Simulation summary

Crystal  Case  Theory  Voronoi atomic spin population ρ [electrons]
monoclinic HfO₂  La-C pair (LaHf–CO), charge 0, spin 1/2, on the O site with 4 Hf at a mean 2.20 Å, about C1 symmetry, nucleus: Hf with 6 O at 2.02 to 2.21 Å and 1 C at 2.49 Å, 2.49 Å from the atom with the most spin  DD-PBE0 on HSE06 geometries  0.059